Computed values

formula & symmetry & system & functional & remark & result \\
\hline
CoSi & P213 & free-standing 0.76 nm thick (111) film, 12 atomic layers, unlike faces with the top one Co-terminated and cut 0.71 Å above the next Si layer, 300 K, current along [10-1], by projection on atomic spheres & r2SCAN & magnetic here, unlike the bulk, perhaps spuriously; functionals differ widely on its moments & layer-resolved ballistic conductance fraction (layer 7 from the top, Co plane) 12.9 %; layer-resolved ballistic conductance fraction (layer 8 from the top, Si plane) 0.6 %; layer-resolved ballistic conductance fraction (layer 9 from the top, Co plane) 4.7 %; layer-resolved ballistic conductance fraction (layer 10 from the top, Si plane) 2.0 %; layer-resolved ballistic conductance fraction (layer 11 from the top, Co plane) 15.7 %; layer-resolved ballistic conductance fraction (layer 12 from the top, Si plane) 1.3 % \\
cubic CoSi$_2$ & No. 225 & freestanding 0.71 nm (100) film, 5 atomic layers, both faces Si-terminated, with 7.1 N atoms/nm² adsorbed in an ordered layer on the top face, 300 K, current along [011], by projection on atomic spheres & r2SCAN & - & proportion of the total ballistic conductance G$_{bal}$ in the nitrogen adlayer 2.3 %; layer-resolved ballistic conductance fraction (layer 1 from the top, Si plane) 4.6 %; layer-resolved ballistic conductance fraction (layer 2 from the top, Co plane) 16.7 %; layer-resolved ballistic conductance fraction (layer 3 from the top, Si plane) 6.2 %; layer-resolved ballistic conductance fraction (layer 4 from the top, Co plane) 44.1 %; layer-resolved ballistic conductance fraction (layer 5 from the top, Si plane) 26.1 % \\
cubic Mo & No. 229 & isolated [111] wire in vacuum, 1.64 nm in diameter,, 37 atoms per repeat, 300 K, current along the wire, by projection on atomic spheres & r2SCAN & the k-mesh may miscount a channel & relative contribution of under-coordinated atoms to the ballistic conductance 65.0 % \\
hexagonal Ru & No. 194 & isolated [10-10] wire in vacuum, 0.94 nm in diameter,, 24 atoms per repeat, 300 K, current along the wire, by projection on atomic spheres & r2SCAN & magnetic here, unlike the bulk, perhaps spuriously; functionals differ widely on its moments & relative contribution of under-coordinated atoms to the ballistic conductance 82.0 % \\
cubic NiAl & No. 221 & freestanding 1.42 nm (110) film, 7 atomic layers, 300 K, current along [001], by projection on atomic spheres & r2SCAN & - & layer-resolved ballistic conductance fraction (layer 1 from the top, mixed Al–Ni plane) 16.5 %; layer-resolved ballistic conductance fraction (layer 2 from the top, mixed Al–Ni plane) 13.4 %; layer-resolved ballistic conductance fraction (layer 3 from the top, mixed Al–Ni plane) 13.4 %; layer-resolved ballistic conductance fraction (layer 4 from the top, mixed Al–Ni plane) 13.3 % \\